{"formula": "Ca2Ag3Ga3", "sg": "Pm", "case": "-1.5% biaxial strain in the (010) plane", "xc": "DFT-PBE", "longest center-to-vertex distance in the Ca coordination polyhedron [Å]": 3.904, "ε⊥ (normal to the (010) plane) [%]": 1.170}
{"formula": "CaCo2CO", "sg": "Fmmm", "case": "at 4 GPa", "xc": "DFT-PBE", "longest center-to-vertex distance in the Ca coordination polyhedron [Å]": 3.002, "volume strain εV [%]": -6.273}